Simulation summary

r2SCAN gives monoclinic MgIn2S2Te2 in C2 a mean electron mass of 0.22 electron masses. r2SCAN predicts that Cs2POF5 in I4mm has a mean electron mass of 0.54 electron masses. PBEsol gives monoclinic LaYTl2Te4 in P2/m a mean electron mass of 0.57 electron masses. PBEsol+D3(BJ) predicts that rhombohedral MgCdZn3S5 in R3m has a mean electron mass of 0.17 electron masses. r2SCAN gives monoclinic LuAlSi2O7 in C2 a mean electron mass of 0.47 electron masses. EV93 gives FrRbTiCl6 in F-43m (remark: doubtful) a mean electron mass of 3.52 electron masses. r2SCAN gives monoclinic Ba2SrAl2As4 in C2/m a mean electron mass of 0.32 electron masses. optB88-vdW gives Hf3TeS2H3Br3 in Cm (remark: doubtful) a mean electron mass of 0.70 electron masses.